Calculated properties

[LAK on r2SCAN geometries] amorphous InGaZnO4 (cooled at 270 K/ps), O atom (bonded to 3 In and 1 Zn; 2.63 Å from the defect) at interstitial H (charge -1; as H on metal; nearest metals In at 1.9 Å, In at 1.9 Å, Zn at 2.9 Å, Ga at 3.1 Å and Zn at 3.7 Å) (remark: such values missed their lab check; a learned potential made the glass; usually not the lowest form at this charge): C_Q(¹⁷O) = -1.81 MHz